Computed values

Formula	Case	Method	Remark	q_Hirshfeld(Rh) in the product [e]
gas-phase oxidative addition Rh(C2H4)(acac) + Si2H6 → Rh(C2H4)(SiH3)2(acac)	acac: acetylacetonate	ωB97X-D3(BJ)	the bond is only partly broken in the product	0.29
gas-phase oxidative addition Rh(acac)(cod) + HI → RhH(acac)(cod)I	acac: acetylacetonate, cod: 1,5-cyclooctadiene	ωB97X-D3(BJ)	-	0.41
oxidative addition RhCl(CO)₂(g) + CH₃OH(g) → RhH(CH₃O)Cl(CO)₂(g)	-	ωB97X-D3(BJ)	-	0.40
oxidative addition RhCl₃(g) + HCl(g) → RhHCl₄(g)	-	ωB97X-D3(BJ)	a species has a lower, rearranged form	0.41
gas-phase oxidative addition Rh(acac)(CO) + N2H4 → Rh(acac)(NH2)2(CO)	acac: acetylacetonate	ωB97X-D3(BJ)	-	0.51
oxidative addition RhCl(CO)(g) + HCl(g) → RhHCl₂(CO)(g)	-	ωB97X-D3(BJ)	-	0.45
the gas-phase oxidative addition Rh(CH2CHCH2)(CO)2 + Si2H6 → Rh(CH2CHCH2)(SiH3)2(CO)2	-	ωB97X-D3(BJ)	-	0.21
gas-phase oxidative addition Rh(acac)(cod) + HCl → RhH(acac)(cod)Cl	acac: acetylacetonate, cod: 1,5-cyclooctadiene	ωB97X-D3(BJ)	a species has a lower, rearranged form	0.45
oxidative addition RhCl(PF₃)₂(g) + HCl(g) → RhHCl₂(PF₃)₂(g)	-	ωB97X-D3(BJ)	-	0.24